the reaction Co(iPr-dad)2* → Co(CH3CH(CH3)NCHCNCH(CH3)CH3)(iPr-dad)* + H* on Si-terminated CoSi2(111), iPr-dad: 1,4-diisopropyl-1,4-diazabutadiene
functional: rev-vdW-DF2
remark: this method puts whole depositions too far uphill; close to its periodic image, so may depend on the cell's size
ΔE of reaction with adsorbates at infinite separation: -2.63 eV

the reaction Al(CH3CH(CH2)CH3)2* + TiCpCl3* → Al(CH3CH(CH2)CH3)2Cl* + TiCpCl2* on Al-terminated Al3Ti(110)
functional: harmonic transition-state theory on r2SCAN+rVV10//rev-vdW-DF2
remark: the same calculation in rev-vdW-DF2 missed its lab check on barriers; may include the slab's own magnetism; the program warned about an electronic state
common logarithm of the rate constant of the back reaction in s⁻¹ per site, at 300 °C and unit coverages: 3.9

the gas-phase dissociative electron attachment e⁻ + APTES → CH3CH2OSi(O)(OCH2CH3)CH2CH2CH2NH2⁻ + C2H5, parent molecule: (3-aminopropyl)triethoxysilane
functional: r2SCAN-D4//ωB97X-D3(BJ)
remark: not checked against measurements
minimum energy thermochemically required for the reaction at 0 K: 0.17 eV

a free-standing (100) film of 6 cation layers cut from polar orthorhombic (Pca21) Hf0.5Zr0.5O2, polar axis c, Hf and Zr in alternate planes, 1×2 cell, bare, doped with 2 Y for Hf and 1 O vacancy per 51 Å² cell, dopants in the second cation layer at the face with the lower vacuum level before doping
functional: PBEsol on r2SCAN+rVV10 geometries
remark: not checked against measurements; the doped film is only metastable
solution energy E_sol with respect to C-type Y2O3 and monoclinic HfO2: 0.449 eV per Y
vacuum-level shift on doping at the face where the level was initially higher minus that at the face where it was initially lower: 0.36 eV

gaseous CF3CH2CF3, name: 1,1,1,3,3,3-hexafluoropropane
functional: ωB97M-V//ωB97X-D3(BJ)
energy change on structural relaxation of the cation after vertical ionization: -1.11 eV

Co(0001) bearing 4.8 terrace F per nm², etch step *CoF + *F → CoF2(g) (the Co is an adatom, and takes F from the terrace), 0.84 nm² cell
functional: r2SCAN+rVV10
remark: not checked against measurements; the initial surface has a lower form
ΔE_rxn (to adsorbed products): -0.13 eV

CHC* dissociation to C2* + H* over the Ru/Si-terminated CsCl-type RuSi(110) slab
functional: RPBE//rev-vdW-DF2
remark: the surface itself rearranges
activation energy (Ea) relative to the adsorbed reactant state: 1.60 eV

TiSi2 in Fddd, #70, Mo replacing Ti (Mo_{Ti}), with a the shortest axis and c the longest
functional: PBEsol + defect scattering theory
remark: not checked against measurements
direction-averaged residual resistivity per atomic percent in the dilute limit: 6.88 μΩ cm per at.%